Simulation summary

r2SCAN meta-GGA run on Al2GaMn (P4_2/mnm) finished: density = 4.56 g/cm³, energy above competing phases = 65 meV/atom, cohesive energy = 3.45 eV/atom, states at Fermi level = 0.06 per eV per atom